DFT results

Formula; Space group; Case; Method; Remark; Result
V0.25Fe1.75O3; R-3c; random alloy; r²SCAN+U; -; "mixing energy 2.1 meV/atom; interaction parameter 0.048 eV per shared site; density 5.19 g/cm³; volume above Vegard's law 0.0 %"
P₂Ti(0 0 1) slab; Pnma; top layer P, then P; DFT (r2SCAN); -; work function 5.45 eV
bixbyite O₃Y₂; -; pair made of Y-site Zr and Y-site Al; hybrid DFT (HSE06); -; "binding energy (positive if they attract) (Al_Y(+1) + Zr_Y(+1) → Al_Y–Zr_Y(+2)) -0.02 eV; binding energy (positive if they attract) (Al_Y(0) + Zr_Y(+1) → Al_Y–Zr_Y(+1)) 0.19 eV; binding energy (positive if they attract) (Al_Y(0) + Zr_Y(0) → Al_Y–Zr_Y(0)) 0.28 eV; binding energy (positive if they attract) (Al_Y(-1) + Zr_Y(0) → Al_Y–Zr_Y(-1)) 0.27 eV"
BPt₆(0 0 1) slab; C2/c; top layer 3 Pt, then B; DFT (r2SCAN); -; tensile surface stress averaged over directions 6.0 N/m
CoSbS; P213; (210) surface, ending in Co over Sb2S2; DFT (r2SCAN); -; computed gap at face 0.50 eV
Cu₂Ga₄Sr₃(1 0 0) slab; C2/m; top layer Cu, then Ga; DFT (r2SCAN); -; work function 3.59 eV
CaFe₅O₇; Cmcm; -; r²SCAN+U; -; net magnetic moment 0.00 μB per atom
wurtzite AlN; -; pair made of Al-site Sc and Al-site Ge; PBE0; some electrons of Ge_Al–Sc_Al(-2) may be the host's own; transition level above valence band (-1/-2) 5.97 eV
Ag₂AlInO₄; P3̄m1; In-on-Ag antisite; r²SCAN with HSE06 band edges; further charges may be stable; "unpaired electrons (charge +2) 0.00; unpaired electrons (charge +1) 1; unpaired electrons (charge 0) 0.00"
Ba₃O₄Sr; Cmmm; Ba monovacancy, Wyck. 2a, frac. coords. 0 0 0; r²SCAN with HSE06 band edges; further charges may be stable; "transition level above valence band (-1/-2) 0.53 eV; transition level below conduction band (-1/-2) 2.87 eV"
Nb₀.₅Mn₀.₅Rh; P4/mmm; disordered solid solution; DFT (r2SCAN); -; "mean nearest neighbour distances (Nb–Nb) 2.98 Å; mean nearest neighbour distances (Nb–Mn) 2.92 Å; mean nearest neighbour distances (Nb–Rh) 2.73 Å; mean nearest neighbour distances (Mn–Mn) 2.89 Å; mean nearest neighbour distances (Mn–Rh) 2.70 Å"
CdTe; P6₄22; Te-site I, under the most favorable growth conditions for the defect; r²SCAN+rVV10 with HSE06 band edges; -; formation energy with Fermi level in mid gap -0.02 eV